DFT results

rutile tin dioxide, Al on the Sn site, defect conc. 1E20/cm³, zero charge, 1 unpaired e⁻, directional avg. by r²SCAN + T-matrix and Boltzmann transport (remark: this method missed its lab check; leaves out scattering by the defect's spin or reorientation; sensitive to a small gap between the defect's levels) -> lattice thermal conductivity (LTC) at T = 200 K 46.2 W m-1 K-1, lattice thermal conductivity (LTC) at T = 400 K 24.8 W m-1 K-1, lattice thermal conductivity (LTC) at T = 600 K 17.1 W m-1 K-1